compound & space group & method & lowest zone-centre optic mode frequency (negative when imaginary) [cm^-1] \\
\hline
Ge$_4$MgSSe$_4$ & R3m & MACE-MPA-0 (machine-learned potential) & 40.58 \\